formula; case; functional; remark; solution energy (taking up hexagonal Nd2O3 and giving off monoclinic HfO2) [eV per Nd]; change on doping in the vacuum-level step (face near the dopants minus far face) [eV]
freestanding HfO2 membrane with (-111) faces and 6 cation layers, derived from the monoclinic P21/c polymorph; bare, doped with 2 Nd for Hf and 1 O vacancy per 44 Å² cell, dopants in the outermost cation layer; LDA on r²SCAN+rVV10 geometries; not checked against measurements; -0.565; -1.38